Simulation summary

## ordered MgTe₀.₅Se₀.₅ (R3m)
G0W0 with spin-orbit coupling results
calculated band gap: 3.28 eV

## AsTeSe (P2₁/c)
HSE06+D3 results
calculated band gap: 0.29 eV

## Bi₄In₂Se₉ (P3̄c1)
HSE06+D3 results
calculated band gap: 0.72 eV

## SiSe2 (P-3m1)
HSE06+D3 results
calculated band gap: 1.04 eV
experimental value: SiSe2 (phase not stated): band gap 2.4 eV